Computed values

cubic W3Pd (space group Pm-3n) / HSE06 (remark: doubtful: it includes the strain energy of another functional's geometry) / E_form: 0.27 eV/atom
hexagonal HfNbCSn (space group P63mc) / OFR2 (remark: doubtful: it includes the strain energy of another functional's geometry) / E_form: -0.69 eV/atom
rhombohedral ordered BiScS0.5Te2.5 (space group R3m) / r2SCAN+rVV10 / E_form: -0.86 eV/atom
monoclinic BaNbSbO6 (space group Cm) / optB86b-vdW / E_form: -2.49 eV/atom
cubic PbWO3 (space group Pm-3m) / GGA-PBEsol / E_form: -1.59 eV/atom
cubic Rb3As (rubidium arsenide) (space group Fm-3m) / HSE06 / E_form: -0.25 eV/atom
tetragonal AgLiHgSiTe4 (space group I-4) / HSE06 / E_form: -0.38 eV/atom
trigonal ScY2LuO6 (space group P3m1) / SCAN+rVV10 (remark: doubtful: it includes the strain energy of another functional's geometry) / E_form: -3.90 eV/atom
tetragonal Ta3W2Ru (space group P4/mmm) / GGA-PBEsol / E_form: -0.22 eV/atom
orthorhombic ordered Rb0.5Na0.5H (space group Amm2) / optB88-vdW (remark: doubtful: the cell isn't fully relaxed) / E_form: -0.07 eV/atom
KLiCdS2 (space group P3m1) / GGA-PBEsol / E_form: -1.05 eV/atom
rhombohedral NbGaCl6 (space group R-3) / GGA-PBEsol / E_form: -1.17 eV/atom
La2YCu3O6 (space group C2/m) / N12 (remark: doubtful: it includes the strain energy of another functional's geometry) / E_form: -2.32 eV/atom
Sc4PdAu3Ag4 (space group Imm2) / LAK (remark: doubtful: it includes the strain energy of another functional's geometry) / E_form: -0.49 eV/atom
zinc-blende MgSe (space group F-43m) / RPA@r2SCAN / E_form: -1.52 eV/atom; vs measured: MgSe (NaCl type (B1), Fm-3m): formation enthalpy = -272 kJ/mol (298 K)
tetragonal La3Zn2Al (space group P4/mmm) / r²SCAN / E_form: -0.34 eV/atom